{"formula": "Zn7S6Se", "sg": "Imm2, no. 44", "case": "under biaxial strain of -1% in the (001) plane", "xc": "DFT (LDA)", "average volume per atom [A^3/atom]": 18.8}